Computed values

## Sc2ZrRu5B2 (space group P4/mbm)
r²SCAN results
real dielectric function ε1(633 nm): 5.7
dielectric loss factor ε″ at 633 nm wavelength: 14

## Ni₂Bi₃ (space group No. 167)
r²SCAN results
real dielectric function ε1(633 nm): -8.1
dielectric loss factor ε″ at 633 nm wavelength: 23

## Ba₃SrMg₈ (space group No. 156)
r²SCAN results
real dielectric function ε1(633 nm): -10
dielectric loss factor ε″ at 633 nm wavelength: 8.4

## Mg3Ni2AuIn3 (space group P-62m)
r²SCAN results
real dielectric function ε1(633 nm): -0.82
dielectric loss factor ε″ at 633 nm wavelength: 23

## SrAu₄Zn₆ (space group No. 187)
r²SCAN results
real dielectric function ε1(633 nm): -21
dielectric loss factor ε″ at 633 nm wavelength: 15

## VFePt₆ (space group No. 123)
r²SCAN results
real dielectric function ε1(633 nm): -14
dielectric loss factor ε″ at 633 nm wavelength: 43

## Sr₂Cu₆Zn₃ (space group No. 167)
r²SCAN results
real dielectric function ε1(633 nm): -12
dielectric loss factor ε″ at 633 nm wavelength: 16

## MnAu₅Zn₄ (space group No. 123)
r²SCAN results
real dielectric function ε1(633 nm): -13
dielectric loss factor ε″ at 633 nm wavelength: 9.0

## Ba₃GaGe₃ (space group No. 44)
r²SCAN results
real dielectric function ε1(633 nm): 9.0
dielectric loss factor ε″ at 633 nm wavelength: 11

## Ca₂Au₆Ge (space group No. 225)
r²SCAN results
real dielectric function ε1(633 nm): -7.6
dielectric loss factor ε″ at 633 nm wavelength: 15

## Nb₂PdS₅ (space group No. 12)
r²SCAN results
real dielectric function ε1(633 nm): 9.8
dielectric loss factor ε″ at 633 nm wavelength: 5.9

## Er₃Cu₄Si₄ (space group No. 71)
r²SCAN results
real dielectric function ε1(633 nm): 6.6
dielectric loss factor ε″ at 633 nm wavelength: 20

## Ba₂Pd₅Si₄ (space group No. 69)
r²SCAN results
real dielectric function ε1(633 nm): -2.3
dielectric loss factor ε″ at 633 nm wavelength: 7.7

## Y₃IrAg (space group No. 69)
r²SCAN results
real dielectric function ε1(633 nm): -4.1
dielectric loss factor ε″ at 633 nm wavelength: 16

## Y3Zn2Si3 (space group Cmcm)
r²SCAN results
real dielectric function ε1(633 nm): 6.3
dielectric loss factor ε″ at 633 nm wavelength: 15

## Hf₄Zn₂CN (space group No. 164)
r²SCAN results
real dielectric function ε1(633 nm): 0.72
dielectric loss factor ε″ at 633 nm wavelength: 17